{"compound": "clean Pd(111) surface", "system": "surface Pd atom (bonded to H and 9 Pd, and to Si of the adsorbate; 0.1 Å above the adsorbate-free surface's top heavy atom; one of 3 alike) beside reacted SiH3(NiPr2) (split into C6H14NSi (on Pd) and 3 × H (on Pd)), surface coverage 0.95 nm⁻²", "method": "PBEsol ΔSCF on r2SCAN+rVV10 geometries", "remark": "its lab check passed, but had no case like this; other products may be lower", "BE(Pd 3d5/2) relative to the Fermi edge with single-line experimental calibration [eV]": 335.91, "palladium 3d5/2 core-electron binding energy shift (ΔCEBE) from the same level in the substrate [eV]": 0.82}